## amorphous In-Ga-Zn oxide (In:Ga:Zn = 3:2:1), O atom (bonded to 2 In, 1 Ga and 1 Zn; 2.76 Å from the defect) at an O vacancy holding one H (charge -1; as H on metal; the missing O was bonded to 2 In and 1 Zn; nearest metals In at 2.0 Å, Zn at 2.3 Å, In at 2.5 Å, Ga at 2.8 Å and Ga at 3.4 Å)
LAK on r2SCAN geometries results
remark: such values missed their lab check; a learned potential made the glass; it may ionize in a larger cell; metals trap two of the electrons, and in HSE06 such forms are almost never as stable as charge +1
¹⁷O quadrupolar coupling constant C_Q: 1.59 MHz

## tetragonal titanium trialuminide (#139), B at a vacancy trap on the Al sublattice, the lowest of the inequivalent Al sites, B next to 4 Ti and 8 Al, including the vacancy's formation, B taken from α-rhombohedral B, removed Al referred to the pure element
r2SCAN results
remark: not checked against measurements
heat of solution without zero-point correction: 1.73 eV

## beta-silicon nitride (#176), nearest-neighbor P_Si–O_i pair, Cs-symmetric defect, net charge -1
r2SCAN results
bond length r(O–P) in the defect centre: 1.489 Å
net integrated spin magnetization: 0 μ_B

## the La vacancy on La-terminated C15 Al2La(331), ideal cut, lowest-energy termination
PBEsol results
remark: the same calculation in r2SCAN missed its lab check on pure metals' adatoms; this ideal face wouldn't be stable in equilibrium
hopping barrier along [-110]: 2.10 eV
activation energy for diffusion along [-110] (formation + migration), stoichiometric crystal at 300 °C: 2.94 eV